formula; symmetry; system; lab value; functional; remark; result
Mg14CuCoO16; P4/mmm; -; -; PBE; doubtful; "density of states within about 0.4 eV of the Fermi level 0.200 states/eV per atom; spin polarisation near the Fermi level -42.58 %"
HfWO4; Pc; uniaxially strained by +2% along [001]; -; PW91; -; density of states within about 0.4 eV of the Fermi level 0.351 states/eV per atom
W5MoN6; P-6m2; at 20 GPa; -; PBE; -; density of states within about 0.4 eV of the Fermi level 0.496 states/eV per atom
Nb7Pt6; R-3m; -; -; r²SCAN; -; density of states within about 0.4 eV of the Fermi level 0.789 states/eV per atom
CoNiCuAl3; Cmcm; at 6 GPa; -; r2SCAN+rVV10; -; density of states within about 0.4 eV of the Fermi level 0.451 states/eV per atom
HfV4C3; P63/mmc; [0001] axis strained by +2%, remaining dimensions unchanged; -; r²SCAN; -; "density of states within about 0.4 eV of the Fermi level 0.684 states/eV per atom; energy relative to the unstrained cell 5.154 meV/atom; uniaxial stress, positive in tension 7.357 GPa"
Nb6Co7 μ phase; -; +3% equibiaxial strain in (0001); -; LDA; -; "density of states within about 0.4 eV of the Fermi level 1.257 states/eV per atom; spin polarisation near the Fermi level -5.53 %; largest spin moment on one atom 0.905 μB"
Pt2SSe3; P2/m; uniaxially strained by -4.5% along [010]; -; PBE+D3(BJ); doubtful: the average over energy may be far from the value at the Fermi level itself, and can even change the other way; density of states within about 0.4 eV of the Fermi level 0.227 states/eV per atom
xifengite (Fe5Si3); -; -1.2% equibiaxial strain in (0001); unstrained Fe5Si3 (Mn5Si3 type, P63/mcm): ordered moment = 1.55 μB (for Fe, other of two inequivalent Fe sites); LDA; -; "density of states within about 0.4 eV of the Fermi level 0.850 states/eV per atom; spin polarisation near the Fermi level -43.05 %; largest spin moment on one atom 1.805 μB"
ZrMoSi4; P2; -0.8% equibiaxial strain in (010); -; r²SCAN; -; "density of states within about 0.4 eV of the Fermi level 0.268 states/eV per atom; energy relative to the unstrained cell 2.290 meV/atom; mean in-plane stress, positive in tension -3.096 GPa"
Ti3PtSi4; P21/m; -; -; PBEsol; -; density of states within about 0.4 eV of the Fermi level 0.516 states/eV per atom
CoRh2Ni3Al6; Pmm2; -; -; AM05; -; "density of states within about 0.4 eV of the Fermi level 0.516 states/eV per atom; spin polarisation near the Fermi level -0.61 %; largest spin moment on one atom 0.238 μB"